Computed values

CdPbSe6Sn4 (space group C2/m); MS-B86bl; formation energy -0.4 eV per atom
ZrPdSi (space group P-62m); MS0; formation energy -1.0 eV per atom